Relaxed structures from a DFT study of these cases:
- an O vacancy with added N near the interface of monoclinic HfO2(001) on amorphous SiO2
- an O vacancy near the interface of monoclinic HfO2(001) on amorphous SiO2

They can include metastable forms and reference structures, such as a clean host or a free molecule. Learned potentials proposed many of the starting structures, and made any amorphous part.

A periodic cell (Hf50NO177Si39, charge +1, net moment 2 μB), relaxed in r2SCAN:
267
Lattice="11.4649 0 0 0.1224 11.5557 0 0 0 26.6217" pbc="T T T"
O 0.528 4.089 0.044
O 10.478 1.85 0.096
O 2.878 8.657 0.081
O 7.941 8.857 0.121
O 3.437 11.332 0.084
O 1.179 6.742 0.208
O 6.132 4.178 0.296
O 2.77 2.306 0.507
O 9.646 5.304 0.54
O 0.584 9.317 0.506
O 7.44 0.281 0.6
O 5.479 7.042 0.724
Hf 5.67 11.421 0.673
Hf 3.57 6.801 0.916
Hf 9.995 9.026 0.969
Hf 0.769 2.244 1.209
Hf 7.746 4.512 1.224
Hf 9.114 0.793 1.383
Hf 4.703 3.209 1.364
Hf 2.395 10.11 1.537
Hf 0.135 5.59 1.573
Hf 6.828 8.009 1.679
O 1.178 0.322 1.773
O 8.296 2.704 1.803
O 3.609 4.934 1.755
O 5.875 9.758 1.914
O 10.631 7.363 2.005
O 5.457 1.473 2.35
O 10.121 10.704 2.402
O 0.912 3.782 2.538
O 7.747 6.18 2.466
O 3.285 8.367 2.563
O 10.804 1.758 2.737
O 8.616 8.679 2.735
O 6.292 4.046 2.818
O 1.653 6.283 2.843
O 3.851 10.98 2.764
O 3.526 2.877 3.214
O 10.326 5.12 3.236
O 8.105 0.551 3.264
O 1.242 9.747 3.274
O 5.865 7.582 3.482
Hf 0.202 0.012 3.646
Hf 7.145 2.317 3.653
Hf 2.616 4.641 3.695
Hf 9.502 6.971 3.7
Hf 4.823 9.362 3.737
Hf 3.948 1.081 3.998
Hf 10.866 3.359 4.147
Hf 1.77 7.946 4.123
Hf 8.664 10.314 4.093
Hf 6.318 5.703 4.165
O 1.928 0.805 4.401
O 8.857 3.021 4.506
O 4.328 5.391 4.498
O 6.646 10.006 4.501
O 11.227 7.567 4.569
O 5.852 1.345 5.007
O 10.531 10.548 5.048
O 1.311 3.645 5.1
O 8.235 5.899 5.121
O 3.651 8.261 5.163
O 11.15 1.466 5.34
O 4.347 10.757 5.333
O 6.601 3.793 5.39
O 2.069 6.089 5.431
O 8.946 8.363 5.392
O 3.597 2.064 5.898
O 1.368 8.979 5.929
O 8.264 11.352 5.908
O 10.5 4.373 5.969
O 5.974 6.643 6.056
Hf 6.231 11.129 6.237
Hf 1.594 1.742 6.285
Hf 8.489 4.012 6.344
Hf 10.857 8.61 6.347
Hf 3.928 6.369 6.381
Hf 9.909 0.409 6.71
Hf 5.301 2.799 6.723
Hf 3.111 9.655 6.742
Hf 0.775 5.061 6.791
Hf 7.778 7.217 6.789
N 6.899 9.209 6.98
O 8.979 2.224 7.146
O 2.168 11.451 7.051
O 4.38 4.564 7.168
O 11.314 6.851 7.247
O 10.881 10.264 7.647
O 6.197 1.098 7.659
O 1.657 3.355 7.713
O 8.604 5.599 7.798
O 4.042 7.961 7.772
O 0.107 1.28 7.949
O 4.881 10.464 7.91
O 7.017 3.623 8.007
O 9.345 8.168 8.038
O 2.448 5.929 8.057
O 8.827 0.072 8.517
O 4.258 2.431 8.545
O 2.027 9.289 8.514
O 11.168 4.704 8.641
O 6.672 7.022 8.679
Hf 7.917 1.866 8.916
Hf 1.09 11.107 8.882
Hf 3.31 4.212 8.998
Hf 5.611 8.739 9.034
Hf 10.237 6.499 9.097
Hf 4.7 0.599 9.285
Hf 0.162 2.884 9.381
Hf 9.386 9.818 9.351
Hf 7.093 5.183 9.47
Hf 2.474 7.546 9.481
O 7.368 9.54 9.641
O 2.72 0.219 9.673
O 9.639 2.427 9.877
O 5.09 4.87 9.886
O 0.532 7.09 9.942
O 6.585 0.819 10.249
O 11.265 10.116 10.202
O 2.023 3.161 10.312
O 8.962 5.375 10.43
O 4.431 7.712 10.416
O 0.466 0.974 10.539
O 7.334 3.274 10.55
O 5.118 10.202 10.532
O 2.831 5.589 10.664
O 9.693 7.911 10.729
O 4.32 1.601 11.067
O 2.114 8.827 11.133
O 8.96 10.924 11.123
O 11.252 3.847 11.274
Hf 2.31 1.192 11.537
O 6.706 6.078 11.534
Hf 9.218 3.604 11.617
Hf 7.049 10.452 11.589
Hf 4.703 5.868 11.682
Hf 0.112 8.235 11.738
Hf 6.131 2.172 11.81
Hf 10.746 11.519 11.829
Hf 3.851 9.454 11.951
Hf 1.548 4.57 12.063
O 7.484 8.718 12.289
Hf 8.412 7.004 12.377
O 3.044 11.141 12.376
O 5 3.826 12.513
O 1.462 6.856 12.592
O 10.98 9.822 12.714
O 9.637 1.638 12.795
O 7.218 0.642 12.874
O 2.537 2.86 12.855
O 4.008 7.675 13.02
O 0.703 0.639 13.123
O 7.603 3.047 13.063
O 9.344 4.917 13.114
O 5.477 10.481 13.097
O 10.483 7.047 13.169
O 3.276 5.363 13.308
O 4.777 1.558 13.61
Si 3.99 3.059 13.569
Si 2.709 6.861 13.621
Si 8.251 1.68 13.661
O 0.466 4.756 13.677
Si 10.581 5.568 13.961
Si 5.041 0.013 14.261
O 8.08 6.954 14.348
O 1.599 9.808 14.257
Si 0.849 11.287 14.458
O 10.803 11.048 15.045
O 3.865 3.468 15.077
O 2.286 7.396 15.09
O 3.946 10.966 15.094
O 8.211 1.653 15.28
O 6.147 0.234 15.4
Si 1.585 8.793 15.543
O 8.938 9.16 15.516
O 10.401 5.393 15.558
O 1.56 0.422 15.682
Si 8.229 7.7 15.759
O 11.492 8.645 15.923
Si 10.335 9.8 15.989
Si 6.894 1.378 16.25
Si 2.91 11.111 16.314
O 6.005 2.737 16.421
O 6.765 7.864 16.397
Si 4.608 3.577 16.499
O 4.776 5.161 16.748
O 2.402 9.603 16.698
O 9.058 6.96 16.97
Si 10.264 5.893 17.092
O 3.549 2.977 17.547
O 10.223 10.349 17.486
O 3.436 0.325 17.562
O 0.18 6.591 17.57
O 4.577 7.712 17.648
O 7.202 0.785 17.718
Si 6.088 8.322 17.776
Si 4.217 6.147 17.917
O 6.32 9.91 17.859
O 2.64 5.983 18.122
O 10.008 4.738 18.242
Si 3.088 1.687 18.386
O 1.509 1.693 18.692
Si 7.032 11.077 18.726
Si 1.228 6.38 18.777
Si 10.067 10.589 19.064
O 5.013 5.652 19.234
O 6.672 7.699 19.17
O 8.471 10.68 19.376
O 10.742 0.378 19.454
O 1.378 7.733 19.631
O 3.98 1.719 19.713
Si 10.722 4.404 19.697
O 0.669 5.199 19.727
Si 0.387 1.477 19.848
O 10.768 9.376 19.885
O 5.945 11.366 19.884
O 11.025 2.849 19.967
Si 6.166 6.436 20.044
O 7.412 5.468 20.332
Si 0.746 8.931 20.484
O 1.824 10.152 20.458
Si 4.827 0.777 20.705
O 9.821 4.872 20.962
O 1.187 1.026 21.209
O 5.857 1.707 21.521
O 5.477 6.827 21.471
O 3.683 -0.001 21.587
Si 8.347 5.02 21.572
Si 2.196 11.26 21.597
O 5.232 4.194 21.969
O 0.549 8.494 22.04
O 7.761 3.598 22.157
Si 6.259 3.004 22.368
Si 5.037 5.699 22.547
O 8.303 6.186 22.725
O 1.7 10.627 23.032
O 3.54 5.824 23.082
Si 0.739 9.34 23.402
O 6.058 2.492 23.905
O 5.988 5.825 23.855
Si 7.38 6.593 24.01
O 10.766 9.804 23.962
O 10.116 0.701 24.324
O 7.106 8.158 24.276
O 11.231 2.989 24.405
O 1.694 4.701 24.352
Si 3.211 5.183 24.539
O 8.265 10.415 24.504
O 3.52 1.436 24.577
O 1.33 8.404 24.586
O 10.689 5.501 24.757
Si 9.796 10.766 24.799
Si 4.798 2.438 24.889
O 4.119 3.894 24.939
Si 0.321 4.365 25.053
Si 11.079 1.617 25.194
O 8.12 6.017 25.347
Si 7.264 9.413 25.3
O 1.113 1.077 25.672
O 3.451 6.237 25.686
O 5.928 10.191 25.732
Si 9.672 6.213 25.784
Si 2.749 1.101 25.965
O 10.13 7.724 26.011
Si 1.378 8.222 26.182
O 5.203 1.837 26.363
O 9.964 10.776 26.424

A periodic cell (Hf50NO177Si39, charge +2, net moment 1 μB), relaxed in r2SCAN:
267
Lattice="11.4649 0 0 0.1224 11.5557 0 0 0 26.6217" pbc="T T T"
O 0.535 4.091 0.024
O 10.487 1.856 0.069
O 2.903 8.66 0.068
O 7.953 8.877 0.112
O 3.446 11.335 0.082
O 1.207 6.743 0.209
O 6.093 4.183 0.269
O 2.769 2.309 0.48
O 9.656 5.301 0.549
O 0.602 9.314 0.482
O 7.451 0.302 0.567
Hf 5.681 11.434 0.623
O 5.531 7.032 0.693
Hf 3.618 6.809 0.873
Hf 10.012 9.019 0.931
Hf 0.772 2.252 1.187
Hf 7.715 4.554 1.173
Hf 9.125 0.804 1.343
Hf 4.673 3.211 1.324
Hf 2.405 10.108 1.522
Hf 0.144 5.592 1.554
Hf 6.832 8.042 1.667
O 1.192 0.33 1.766
O 8.289 2.739 1.755
O 3.604 4.962 1.753
O 5.841 9.77 1.883
O 10.646 7.367 1.996
O 5.442 1.489 2.311
O 10.133 10.715 2.379
O 0.913 3.786 2.525
O 7.751 6.195 2.459
O 3.286 8.366 2.558
O 10.806 1.765 2.721
O 8.637 8.681 2.707
O 6.29 4.084 2.794
O 3.829 10.98 2.786
O 1.626 6.28 2.87
O 8.109 0.567 3.229
O 3.496 2.885 3.177
O 10.334 5.128 3.236
O 1.239 9.747 3.258
O 5.856 7.594 3.463
Hf 0.219 0.02 3.624
Hf 7.176 2.364 3.567
Hf 2.62 4.658 3.69
Hf 9.507 6.966 3.675
Hf 4.818 9.371 3.732
Hf 3.923 1.107 3.961
Hf 8.729 10.313 4.022
Hf 10.882 3.367 4.131
Hf 1.76 7.946 4.104
Hf 6.314 5.725 4.159
O 1.931 0.809 4.406
O 6.695 10.01 4.427
O 8.86 3.031 4.483
O 4.334 5.391 4.516
O 11.207 7.587 4.569
O 5.838 1.448 4.93
O 10.566 10.54 5.029
O 1.319 3.653 5.096
O 8.234 5.917 5.127
O 3.639 8.265 5.16
O 11.164 1.472 5.338
O 6.607 3.834 5.399
O 2.069 6.105 5.45
O 8.9 8.396 5.406
O 4.385 10.767 5.352
O 8.336 11.357 5.844
O 3.604 2.091 5.88
O 1.353 8.984 5.92
O 10.503 4.365 5.96
O 5.972 6.736 6.045
Hf 6.364 11.293 5.973
Hf 1.611 1.746 6.285
Hf 8.499 3.989 6.33
Hf 10.829 8.614 6.342
Hf 3.924 6.381 6.397
Hf 9.963 0.407 6.711
Hf 5.296 2.831 6.725
Hf 3.063 9.618 6.722
Hf 0.77 5.064 6.793
Hf 7.791 7.192 6.776
O 8.978 2.197 7.137
O 2.22 11.452 7.067
O 4.402 4.591 7.2
O 11.285 6.859 7.248
N 6.024 9.689 7.361
O 6.146 1.058 7.621
O 10.899 10.257 7.643
O 1.652 3.35 7.712
O 8.603 5.598 7.74
O 4.002 7.927 7.828
O 0.122 1.261 7.947
O 7.027 3.591 8.016
O 9.281 8.186 8.024
O 4.928 10.306 8.015
O 2.42 5.908 8.074
O 8.798 0.033 8.483
O 4.255 2.439 8.545
O 2.011 9.275 8.505
O 11.157 4.697 8.64
O 6.711 6.988 8.651
Hf 7.922 1.832 8.915
Hf 1.098 11.088 8.895
Hf 3.293 4.217 9.02
Hf 10.225 6.495 9.099
Hf 5.633 8.604 9.2
Hf 4.696 0.654 9.331
Hf 0.159 2.877 9.381
Hf 9.365 9.812 9.378
Hf 7.085 5.141 9.481
Hf 2.459 7.533 9.501
O 2.749 0.176 9.688
O 7.369 9.474 9.732
O 9.636 2.391 9.871
O 5.088 4.846 9.912
O 0.517 7.077 9.947
O 11.25 10.112 10.198
O 6.576 0.809 10.256
O 2.018 3.131 10.311
O 8.959 5.332 10.387
O 0.476 0.953 10.536
O 4.378 7.621 10.489
O 7.336 3.252 10.561
O 5.117 10.154 10.611
O 2.817 5.549 10.68
O 9.686 7.888 10.733
O 4.32 1.626 11.065
O 2.104 8.837 11.139
O 8.949 10.939 11.123
O 11.251 3.822 11.272
O 6.703 6.084 11.534
Hf 2.297 1.187 11.556
Hf 9.222 3.585 11.622
Hf 7.044 10.435 11.646
Hf 4.692 5.84 11.718
Hf 6.143 2.166 11.843
Hf 0.103 8.217 11.753
Hf 10.741 11.512 11.834
Hf 3.826 9.454 12.019
Hf 1.541 4.552 12.084
Hf 8.406 6.997 12.424
O 7.509 8.724 12.367
O 3.06 11.163 12.413
O 5.005 3.81 12.544
O 1.462 6.841 12.594
O 10.967 9.811 12.707
O 9.642 1.639 12.801
O 7.227 0.642 12.894
O 2.538 2.846 12.866
O 0.704 0.624 13.12
O 7.612 3.044 13.076
O 9.342 4.922 13.095
O 3.997 7.666 13.071
O 5.483 10.471 13.143
O 10.481 7.045 13.191
O 3.261 5.346 13.327
O 4.778 1.543 13.617
Si 3.988 3.04 13.595
Si 2.695 6.846 13.649
Si 8.263 1.679 13.684
O 0.449 4.745 13.684
Si 10.567 5.56 13.979
Si 5.043 0.008 14.301
O 1.595 9.791 14.258
O 8.089 6.926 14.381
Si 0.848 11.275 14.463
O 10.796 11.042 15.031
O 3.858 3.447 15.1
O 2.253 7.376 15.11
O 3.945 10.959 15.122
O 8.223 1.656 15.299
O 6.152 0.248 15.425
O 8.932 9.157 15.518
O 10.376 5.371 15.568
Si 1.571 8.784 15.56
O 1.555 0.412 15.684
Si 8.238 7.694 15.786
O 11.479 8.652 15.938
Si 10.324 9.808 15.995
Si 6.904 1.391 16.275
Si 2.901 11.107 16.337
O 6.018 2.752 16.427
O 6.772 7.852 16.413
Si 4.615 3.582 16.517
O 4.778 5.168 16.743
O 2.392 9.597 16.709
O 9.083 6.968 16.99
Si 10.275 5.882 17.107
O 0.211 6.56 17.549
O 10.212 10.377 17.482
O 3.424 0.327 17.578
O 3.565 2.981 17.571
O 7.208 0.8 17.741
O 4.587 7.72 17.661
Si 6.096 8.332 17.787
O 6.336 9.919 17.848
Si 4.239 6.151 17.926
O 2.666 5.975 18.145
O 10.014 4.741 18.265
Si 3.089 1.692 18.405
O 1.51 1.706 18.704
Si 7.038 11.079 18.736
Si 1.245 6.372 18.777
Si 10.069 10.599 19.067
O 5.059 5.653 19.227
O 6.69 7.721 19.181
O 8.475 10.683 19.387
O 10.746 0.384 19.462
O 1.379 7.738 19.611
O 3.982 1.714 19.73
Si 10.736 4.407 19.718
O 0.682 5.201 19.736
Si 0.391 1.481 19.862
O 10.775 9.38 19.873
O 5.942 11.35 19.888
O 11.031 2.852 19.991
Si 6.197 6.449 20.047
O 7.449 5.494 20.349
Si 0.752 8.932 20.471
O 1.832 10.152 20.455
Si 4.833 0.766 20.712
O 9.847 4.88 20.99
O 1.194 1.022 21.219
O 5.872 1.696 21.518
O 5.496 6.833 21.471
Si 8.368 5.019 21.588
Si 2.205 11.254 21.598
O 3.814 11.547 21.599
O 5.248 4.194 21.946
O 0.553 8.489 22.027
O 7.775 3.591 22.149
Si 6.271 3.002 22.349
Si 5.047 5.695 22.528
O 8.318 6.16 22.768
O 3.544 5.819 23.049
O 1.71 10.616 23.034
Si 0.753 9.327 23.39
O 6.057 2.505 23.891
O 5.978 5.809 23.856
Si 7.371 6.567 24.03
O 10.785 9.79 23.969
O 10.126 0.697 24.302
O 1.676 4.762 24.335
O 7.116 8.136 24.287
O 11.27 2.978 24.378
Si 3.208 5.191 24.506
O 8.28 10.405 24.482
O 3.518 1.419 24.552
O 1.347 8.383 24.571
O 10.654 5.473 24.746
Si 9.809 10.764 24.778
Si 4.787 2.437 24.854
O 4.082 3.88 24.915
Si 0.32 4.366 25.031
Si 11.095 1.61 25.167
Si 7.277 9.41 25.279
O 8.092 5.992 25.391
O 1.117 1.058 25.665
O 3.481 6.239 25.657
O 5.941 10.194 25.702
Si 9.661 6.194 25.782
Si 2.753 1.093 25.943
O 10.124 7.705 26
Si 1.405 8.216 26.165
O 5.193 1.838 26.333
O 9.973 10.783 26.408

A periodic cell (Hf50NO177Si39, charge +2, net moment 1 μB), relaxed in r2SCAN:
267
Lattice="11.4649 0 0 0.1224 11.5557 0 0 0 26.6217" pbc="T T T"
O 0.534 4.083 0.044
O 10.479 1.845 0.097
O 2.885 8.65 0.091
O 7.943 8.848 0.118
O 3.437 11.323 0.092
O 1.188 6.737 0.215
O 6.127 4.167 0.295
O 2.775 2.296 0.511
O 9.649 5.296 0.542
O 0.589 9.31 0.514
O 7.444 0.271 0.605
O 5.484 7.023 0.732
Hf 5.674 11.409 0.653
Hf 3.573 6.789 0.907
Hf 9.997 9.018 0.963
Hf 0.772 2.237 1.204
Hf 7.744 4.507 1.215
Hf 9.119 0.786 1.378
Hf 4.698 3.198 1.355
Hf 2.396 10.102 1.541
Hf 0.136 5.584 1.567
Hf 6.827 8.008 1.672
O 1.177 0.313 1.782
O 8.291 2.698 1.802
O 3.6 4.924 1.758
O 5.861 9.749 1.911
O 10.634 7.358 2.011
O 5.456 1.468 2.354
O 10.124 10.698 2.411
O 0.91 3.775 2.539
O 7.749 6.174 2.465
O 3.281 8.356 2.574
O 10.803 1.754 2.736
O 8.615 8.675 2.733
O 6.291 4.044 2.816
O 3.843 10.971 2.781
O 1.645 6.277 2.856
O 3.522 2.866 3.219
O 10.326 5.113 3.24
O 8.108 0.545 3.268
O 1.244 9.739 3.294
O 5.871 7.578 3.489
Hf 0.198 0.001 3.642
Hf 7.141 2.306 3.638
Hf 2.613 4.632 3.687
Hf 9.5 6.963 3.69
Hf 4.819 9.35 3.735
Hf 3.946 1.073 3.994
Hf 10.862 3.35 4.137
Hf 1.767 7.935 4.128
Hf 8.664 10.306 4.087
Hf 6.317 5.696 4.153
O 1.925 0.797 4.409
O 8.852 3.015 4.506
O 4.325 5.389 4.495
O 6.643 10.009 4.496
O 11.223 7.564 4.578
O 5.848 1.336 5.011
O 1.304 3.63 5.104
O 8.23 5.888 5.122
O 10.531 10.532 5.061
O 3.649 8.248 5.176
O 11.142 1.454 5.341
O 6.593 3.784 5.388
O 2.063 6.072 5.44
O 8.935 8.353 5.389
O 4.34 10.737 5.352
O 3.594 2.046 5.91
O 8.262 11.339 5.914
O 10.495 4.364 5.974
O 1.372 8.948 5.974
O 5.971 6.627 6.061
Hf 6.23 11.119 6.231
Hf 1.59 1.73 6.274
Hf 8.483 4.007 6.33
Hf 10.848 8.603 6.342
Hf 3.93 6.359 6.366
Hf 9.904 0.404 6.703
Hf 5.305 2.784 6.709
Hf 0.765 5.047 6.781
Hf 7.773 7.21 6.778
Hf 3.118 9.645 6.751
N 6.875 9.19 6.97
O 8.976 2.221 7.148
O 2.148 11.427 7.058
O 4.366 4.546 7.163
O 11.306 6.838 7.253
O 6.196 1.087 7.663
O 1.653 3.348 7.716
O 10.883 10.258 7.666
O 8.595 5.594 7.804
O 4.034 7.942 7.785
O 0.101 1.28 7.949
O 4.875 10.454 7.927
O 7.007 3.619 8.006
O 9.339 8.169 8.025
O 2.44 5.918 8.063
O 8.831 0.078 8.518
O 4.268 2.421 8.554
O 2.056 9.286 8.601
O 11.169 4.698 8.665
O 6.667 7.021 8.695
Hf 7.915 1.865 8.908
Hf 1.079 11.105 8.877
Hf 3.309 4.184 8.972
Hf 5.604 8.729 9.037
Hf 10.232 6.498 9.085
Hf 4.701 0.59 9.281
Hf 9.379 9.818 9.334
Hf 0.152 2.867 9.372
Hf 7.09 5.174 9.457
Hf 2.458 7.49 9.455
O 7.361 9.565 9.617
O 2.716 0.222 9.661
O 9.634 2.425 9.892
O 5.069 4.879 9.886
O 0.508 7.11 9.955
O 11.272 10.089 10.232
O 6.581 0.823 10.253
O 2.035 3.113 10.303
O 8.956 5.38 10.436
O 4.396 7.711 10.444
O 0.462 0.957 10.53
O 7.325 3.278 10.547
O 5.129 10.193 10.543
O 2.786 5.566 10.668
O 9.636 7.943 10.702
O 4.32 1.568 11.09
O 8.96 10.944 11.105
O 2.096 8.759 11.221
O 11.273 3.781 11.314
Hf 2.311 1.148 11.528
O 6.69 6.06 11.546
Hf 9.217 3.621 11.621
Hf 7.062 10.482 11.567
Hf 4.7 5.861 11.68
Hf 11.469 8.347 11.712
Hf 10.599 0.026 11.84
Hf 6.128 2.186 11.806
Hf 1.603 4.471 12.005
Hf 3.953 9.435 12.004
O 7.426 8.722 12.257
O 3.01 11.059 12.326
Hf 8.372 7.024 12.362
O 4.96 3.816 12.524
O 1.527 7.205 12.609
O 10.908 9.895 12.748
O 9.629 1.66 12.822
O 7.212 0.669 12.875
O 2.528 2.818 12.874
O 0.711 0.643 13.12
O 7.601 3.077 13.059
O 9.412 4.934 13.105
O 10.449 7.139 13.133
O 4.102 7.671 13.088
O 5.483 10.487 13.104
O 3.207 5.416 13.254
O 4.768 1.535 13.637
Si 3.986 3.015 13.591
O 0.582 5.078 13.562
Si 8.236 1.71 13.678
Si 2.76 6.923 13.668
Si 10.602 5.676 13.931
Si 5.056 -0.001 14.296
O 8.078 6.957 14.328
O 1.584 9.823 14.272
Si 0.85 11.305 14.472
O 3.847 3.502 15.071
O 2.308 7.417 15.133
O 3.956 10.926 15.098
O 10.817 11.076 15.088
O 8.193 1.684 15.292
O 6.168 0.223 15.417
O 10.482 5.43 15.518
O 8.94 9.165 15.487
Si 1.573 8.813 15.564
O 1.597 0.459 15.66
Si 8.231 7.707 15.744
O 11.478 8.645 15.916
Si 10.327 9.807 15.996
Si 6.886 1.388 16.273
Si 2.919 11.125 16.319
O 5.973 2.732 16.412
O 6.773 7.87 16.389
Si 4.588 3.594 16.503
O 4.771 5.176 16.74
O 2.375 9.635 16.719
O 9.071 6.946 16.928
Si 10.296 5.902 17.069
O 3.471 0.35 17.541
O 3.526 2.997 17.545
O 10.191 10.321 17.499
O 0.19 6.619 17.569
O 4.585 7.727 17.637
O 7.196 0.801 17.738
Si 6.098 8.33 17.773
O 6.339 9.916 17.85
Si 4.22 6.164 17.915
O 2.643 6.001 18.113
O 10.035 4.735 18.2
Si 3.093 1.695 18.387
O 1.516 1.661 18.684
Si 7.029 11.081 18.74
Si 1.235 6.393 18.779
Si 10.058 10.582 19.079
O 5.016 5.663 19.227
O 6.681 7.702 19.163
O 10.741 0.371 19.444
O 8.464 10.689 19.396
O 1.384 7.739 19.639
O 3.991 1.73 19.707
Si 10.729 4.401 19.67
O 0.673 5.201 19.712
Si 0.386 1.469 19.84
O 11.032 2.846 19.932
O 10.762 9.371 19.898
O 5.926 11.354 19.884
Si 6.172 6.44 20.041
O 7.414 5.466 20.323
Si 0.745 8.933 20.494
O 1.817 10.159 20.463
Si 4.823 0.78 20.706
O 9.82 4.864 20.929
O 1.175 1.032 21.21
O 5.864 1.7 21.517
O 5.484 6.825 21.469
O 3.672 0.014 21.588
Si 8.353 5.011 21.557
Si 2.188 11.268 21.602
O 5.239 4.189 21.961
O 0.554 8.492 22.048
O 7.769 3.59 22.145
Si 6.266 2.999 22.361
Si 5.045 5.693 22.54
O 8.316 6.171 22.718
O 1.696 10.633 23.039
O 3.549 5.814 23.079
Si 0.744 9.34 23.408
O 5.996 5.814 23.849
O 6.062 2.487 23.899
Si 7.391 6.579 24.001
O 10.77 9.795 23.975
O 10.118 0.695 24.327
O 7.12 8.145 24.269
O 11.237 2.983 24.404
O 1.701 4.696 24.351
Si 3.219 5.173 24.533
O 8.269 10.41 24.507
O 3.523 1.424 24.578
O 1.34 8.404 24.592
O 10.697 5.496 24.759
Si 9.799 10.762 24.801
Si 4.802 2.428 24.882
O 4.122 3.882 24.945
Si 0.329 4.358 25.05
Si 11.082 1.612 25.193
O 8.124 6.004 25.345
Si 7.27 9.399 25.291
O 1.115 1.074 25.683
O 3.459 6.228 25.683
O 5.932 10.174 25.726
Si 9.676 6.203 25.782
Si 2.753 1.092 25.965
O 10.134 7.713 26.017
Si 1.385 8.218 26.185
O 5.206 1.824 26.36
O 9.966 10.773 26.43
